{"formula": "Σ9 (221)[1-10] symmetric tilt grain boundary in bcc Nb", "xc": "r2SCAN", "minimum Nb-Nb distance [Å]": 2.50}